Calculated properties

K4Ge(P2S6)2 [C2/c] (on the r2SCAN+rVV10 structure) was studied in HSE06 hybrid DFT, where its computed band gap Eg equals 3.2 eV. As measured, K4Ge(P2S6)2 (monoclinic) has a band gap of 3.0 eV (single crystal).